Simulation summary

* ScIn4N5 (Cm), (010) surface, 5.3 Å film: PET-OMAD-S (machine-learned potential) surface energy 1.49 J m⁻²
* HfMoN (P4/nmm), (101) face, 8.8 Å thick layer: r2SCAN meta-GGA surface energy 3.37 J m⁻²
* Nb₂CrMn (P4/mmm), neutral Cr-site vacancy, relative to the pure elements, supercell of 32 atoms: HSE06 hybrid DFT (remark: doubtful: it includes the strain energy of another functional's geometry) E_f 1.01 eV
* Ti5AlSb2 (C2/c), neutral Al vacancy, 32-atom cell: HSE06 hybrid DFT density of states N(E) averaged over approximately E_F ± 0.4 eV 0.638 states/eV per atom
* FeRuGa (Pm): DFT (PBEsol) (remark: doubtful: it relaxed to a cell whose proportions differ from the given one's by over 8%) density of states N(E) averaged over approximately E_F ± 0.4 eV 0.913 states/eV per atom, spin polarization near the Fermi level 8.50 %, largest on-site spin moment 2.305 Bohr magnetons, alloy formation enthalpy from the Cmcm parent compounds Fe₂Ga and Ru₂Ga 31.82 meV per atom
* Ca₂GeP₂ (Cmc2₁): DFT (PBEsol) (remark: doubtful: the gap is so narrow that the bands may be crossed or inverted) calculated E_g 0.06 eV
* NbNiSn (F4̄3m): r²SCAN-L density of states N(E) averaged over approximately E_F ± 0.2 eV 1.271 states/eV per atom, Fermi velocity averaged over the Fermi surface 2.193 10⁵ m/s
* GdSI, substitutional Bi impurity at the S site in a sheet, 1 out of 12: HSE06 hybrid DFT calculated widest DOS gap near the Fermi level E_F 1.182 eV, calculated E_LUMO − E_HOMO 1.135 eV, largest on-site spin moment 7.043 Bohr magnetons
* ZrTi3Ge2 (I4mm): DFT (PBEsol) density of states N(E) averaged over approximately E_F ± 0.4 eV 0.918 states/eV per atom
* Sc₃Rh₄Zn (R3̄m), (101̄0) face, 3.8 Å thick layer: r2SCAN meta-GGA surface energy 1.96 J m⁻²
* alpha2-Ti₃Al, (101̄0) face, 4.9 Å thick layer: LAK (remark: doubtful: it includes the strain energy of another functional's geometry) surface energy 2.18 J m⁻²
* V₄Pd₅ (I4/mmm), (001) face, 5.5 Å thick layer: HISS WF 4.29 eV
* ordered In₀.₅Al₀.₅P₀.₇₅As₀.₂₅ (P3m1), (112̄0) face, 10.1 Å thick layer: DFT (PBEsol) calculated minimum direct energy gap 1.667 eV
* Ba₂CdPoO₆ (Fm3̄m), substitutional N impurity at the O site, 1 out of 24: HSE06 hybrid DFT calculated widest DOS gap near the Fermi level E_F 0.356 eV, calculated E_LUMO − E_HOMO 0.356 eV, total spin moment m_s of the cell 1 Bohr magnetons, largest on-site spin moment 0.605 Bohr magnetons
* FeIn₂Se₄ (I4̄), substitutional Bi impurity at the Fe site, 1 out of 5: r2SCAN meta-GGA total spin moment m_s of the cell 15 Bohr magnetons, largest on-site spin moment 3.335 Bohr magnetons
* LiSr3TaO6 (R-3c), Cd substituting for Li, 1 in 4: SCAN+rVV10 total spin moment m_s of the cell 1 Bohr magnetons, largest on-site spin moment 0.262 Bohr magnetons
* tetragonal GeP: r²SCAN+D3(BJ) density of states N(E) averaged over approximately E_F ± 0.2 eV 0.189 states/eV per atom, Fermi velocity averaged over the Fermi surface 15.74 10⁵ m/s
* Mg₁₁YCu (C2/m): HSE06 hybrid DFT (remark: doubtful) density of states N(E) averaged over approximately E_F ± 0.4 eV 0.416 states/eV per atom
* Na2CuAs (Cmcm): HSE06 hybrid DFT calculated widest DOS gap near the Fermi level E_F 1.300 eV, calculated E_LUMO − E_HOMO 1.300 eV
* La₃Sc₂Ge₃ (P6₃/mcm), neutral N interstitial, periodic cell with 32 atoms: r2SCAN meta-GGA density of states N(E) averaged over approximately E_F ± 0.4 eV 0.857 states/eV per atom
* Ga2Al3O8 (C2/m), (100) surface, 9.0 Å film: OFR2 (remark: doubtful: it includes the strain energy of another functional's geometry) surface energy 1.14 J m⁻²
* Sr₂ZrTaO₆ (Fm3̄m): MACE-MPA-0 (machine-learned potential) Poisson's ratio ν_H in the Hill approximation 0.306, polycrystalline P-wave velocity 6.286 km/s, polycrystalline transverse sound velocity 3.326 km/s, Debye temperature (elastic) 459.2 K
* In₂Al₂Ga₂Te₅Se (Cm): DFT-LDA m_e* 0.18 mₑ
* YGeS (P4/nmm), (101) face, 10.3 Å thick layer: HISS+SOC WF 4.33 eV